Calculated properties

jeremejevite (Al₆(BO₃)₅F₃), hole-type charge carriers; HSE06 + spin-orbit coupling (remark: The holes are so heavy that they may hop rather than move in bands, which the calculation assumes); highest power factor over relaxation time (600 K): 13 ×10¹⁰ W/(m K² s); highest power factor over relaxation time (900 K): 13 ×10¹⁰ W/(m K² s)
trigonal Mg₄CdTe₅ in #156, hole-type charge carriers; HSE06 + spin-orbit coupling; highest power factor over relaxation time (with a coefficient of at least 100 microvolt per K, 300 K): 1.4 ×10¹⁰ W/(m K² s); highest power factor over relaxation time (with a coefficient of at least 100 microvolt per K, 600 K): 4.5 ×10¹⁰ W/(m K² s); highest power factor over relaxation time (with a coefficient of at least 100 microvolt per K, 900 K): 9.7 ×10¹⁰ W/(m K² s)
orthorhombic GaAl₄P₅ in #44, conduction-band electrons; r²SCAN + spin-orbit coupling; highest power factor over relaxation time (with a coefficient of at least 100 microvolt per K, 900 K): 48 ×10¹⁰ W/(m K² s)
Ba8Bi4OF2 in I4/mmm, electrons; r²SCAN + spin-orbit coupling (remark: The undoped crystal's own electrons and holes change the coefficient by 10 μV/K or more up to 10¹⁹ per cm³ at 300 K, up to 10²⁰ at 600 K and up to 10²⁰ at 900 K, and the second set's often at heavier doping and lower temperature too. Those values, of which some even have their sign reversed, hang on the gap, and on giving electrons and holes the same relaxation time. r2SCAN usually makes a gap too narrow. HSE06 gives these bands a gap of 0.38 eV); highest power factor over relaxation time (300 K): 2.3 ×10¹⁰ W/(m K² s); highest power factor over relaxation time (600 K): 4.0 ×10¹⁰ W/(m K² s); highest power factor over relaxation time (900 K): 8.5 ×10¹⁰ W/(m K² s)
La2Si2O7 in P21/c, holes; HSE06 + spin-orbit coupling; highest power factor over relaxation time (300 K): 7.6 ×10¹⁰ W/(m K² s); highest power factor over relaxation time (600 K): 15 ×10¹⁰ W/(m K² s); highest power factor over relaxation time (900 K): 18 ×10¹⁰ W/(m K² s)
trigonal Ga₂Al₄O₉ in #165, hole-type charge carriers; r²SCAN + spin-orbit coupling; highest power factor over relaxation time (600 K): 32 ×10¹⁰ W/(m K² s); highest power factor over relaxation time (900 K): 36 ×10¹⁰ W/(m K² s)
rhombohedral Bi₂Ge₃Te₆ in #166, conduction-band electrons; HSE06 + spin-orbit coupling; highest power factor over relaxation time (600 K): 39 ×10¹⁰ W/(m K² s)
Cs2MgFe(CN)6 in Fm-3m, electrons; HSE06 + spin-orbit coupling; highest power factor over relaxation time (300 K): 17 ×10¹⁰ W/(m K² s); highest power factor over relaxation time (600 K): 49 ×10¹⁰ W/(m K² s); highest power factor over relaxation time (900 K): 71 ×10¹⁰ W/(m K² s)
monoclinic Bi₂ZnF₈ in #12, hole-type charge carriers; HSE06 + spin-orbit coupling; highest power factor over relaxation time (300 K): 14 ×10¹⁰ W/(m K² s); highest power factor over relaxation time (600 K): 25 ×10¹⁰ W/(m K² s); highest power factor over relaxation time (900 K): 33 ×10¹⁰ W/(m K² s)
monoclinic Cs₃AlGe₂O₇ in #15, hole-type charge carriers; r²SCAN + spin-orbit coupling (remark: The holes are so heavy that they may hop rather than move in bands, which the calculation assumes); highest power factor over relaxation time (600 K): 3.9 ×10¹⁰ W/(m K² s); highest power factor over relaxation time (900 K): 3.8 ×10¹⁰ W/(m K² s)
cubic hafnium pyrophosphate in #205, hole-type charge carriers; HSE06 + spin-orbit coupling (remark: The holes are so heavy that they may hop rather than move in bands, which the calculation assumes); highest power factor over relaxation time (300 K): 9.7 ×10¹⁰ W/(m K² s); highest power factor over relaxation time (600 K): 9.2 ×10¹⁰ W/(m K² s); highest power factor over relaxation time (900 K): 9.7 ×10¹⁰ W/(m K² s)
BiTeSe3 in P21/m, electrons; HSE06 + spin-orbit coupling; highest power factor over relaxation time (900 K): 0.071 ×10¹⁰ W/(m K² s)
Ge2TeSe in R-3m, electrons; HSE06 + spin-orbit coupling; highest power factor over relaxation time (300 K): 100 ×10¹⁰ W/(m K² s); highest power factor over relaxation time (600 K): 320 ×10¹⁰ W/(m K² s); highest power factor over relaxation time (900 K): 540 ×10¹⁰ W/(m K² s)
cubic lead scandium tantalate, hole-type charge carriers; HSE06 + spin-orbit coupling; highest power factor over relaxation time (300 K): 9.7 ×10¹⁰ W/(m K² s); highest power factor over relaxation time (600 K): 35 ×10¹⁰ W/(m K² s); highest power factor over relaxation time (900 K): 73 ×10¹⁰ W/(m K² s)
orthorhombic Na₃Ca₂TaO₆ in #70, hole-type charge carriers; r²SCAN + spin-orbit coupling; highest power factor over relaxation time (900 K): 18 ×10¹⁰ W/(m K² s)
grumiplucite (Bi2HgS4) in C2/m, holes; HSE06 + spin-orbit coupling; highest power factor over relaxation time (300 K): 12 ×10¹⁰ W/(m K² s)
chekhovichite (Bi₂Te₂O₅(TeO₃)₂), hole-type charge carriers; r²SCAN + spin-orbit coupling (remark: The holes are so heavy that they may hop rather than move in bands, which the calculation assumes); highest power factor over relaxation time (300 K): 4.8 ×10¹⁰ W/(m K² s); highest power factor over relaxation time (600 K): 6.3 ×10¹⁰ W/(m K² s); highest power factor over relaxation time (900 K): 7.1 ×10¹⁰ W/(m K² s)
trigonal Bi₄GeTe₇ in #164, conduction-band electrons; r²SCAN + spin-orbit coupling (remark: The undoped crystal's own electrons and holes change the coefficient by 10 μV/K or more up to 10¹⁹ per cm³ at 300 K, up to 10¹⁹ at 600 K and up to 10²⁰ at 900 K, and the second set's often at heavier doping and lower temperature too. Those values, of which some even have their sign reversed, hang on the gap, and on giving electrons and holes the same relaxation time. r2SCAN can close a real gap. HSE06 gives these bands a gap of 0.01 eV); highest power factor over relaxation time (300 K): 3.6 ×10¹⁰ W/(m K² s)
monoclinic Bi₃AsSe₃ in #11, hole-type charge carriers; HSE06 + spin-orbit coupling; highest power factor over relaxation time (600 K): 34 ×10¹⁰ W/(m K² s); highest power factor over relaxation time (900 K): 60 ×10¹⁰ W/(m K² s)
double perovskite Sr₂YSbO₆, hole-type charge carriers; r²SCAN + spin-orbit coupling (remark: The holes are so heavy that they may hop rather than move in bands, which the calculation assumes); highest power factor over relaxation time (300 K): 16 ×10¹⁰ W/(m K² s); highest power factor over relaxation time (600 K): 19 ×10¹⁰ W/(m K² s); highest power factor over relaxation time (900 K): 23 ×10¹⁰ W/(m K² s)
GaNbO4 in I-4, electrons; HSE06 + spin-orbit coupling; highest power factor over relaxation time (300 K): 7.6 ×10¹⁰ W/(m K² s)
hexagonal gallium telluride in #194, hole-type charge carriers; r²SCAN + spin-orbit coupling (remark: The undoped crystal's own electrons and holes change the coefficient by 10 μV/K or more up to 10¹⁸ per cm³ at 600 K and up to 10¹⁹ at 900 K, and the second set's often at heavier doping and lower temperature too. Those values hang on the gap, and on giving electrons and holes the same relaxation time. r2SCAN usually makes a gap too narrow. HSE06 gives these bands a gap of 0.78 eV); highest power factor over relaxation time (900 K): 15 ×10¹⁰ W/(m K² s)
rhombohedral Bi₆GeTe₁₀ in #166, conduction-band electrons; HSE06 + spin-orbit coupling; highest power factor over relaxation time (with a coefficient of at least 100 microvolt per K, 300 K): 2.8 ×10¹⁰ W/(m K² s); highest power factor over relaxation time (with a coefficient of at least 100 microvolt per K, 900 K): 12 ×10¹⁰ W/(m K² s)
rhombohedral Bi₆GeSe₁₀ in #166, hole-type charge carriers; r²SCAN + spin-orbit coupling (remark: The undoped crystal's own electrons and holes change the coefficient by 10 μV/K or more up to 10¹⁸ per cm³ at 300 K, up to 10¹⁹ at 600 K and up to 10²⁰ at 900 K, and the second set's often at heavier doping and lower temperature too. Those values, of which some even have their sign reversed, hang on the gap, and on giving electrons and holes the same relaxation time. r2SCAN usually makes a gap too narrow. HSE06 gives these bands a gap of 0.18 eV); highest power factor over relaxation time (300 K): 14 ×10¹⁰ W/(m K² s)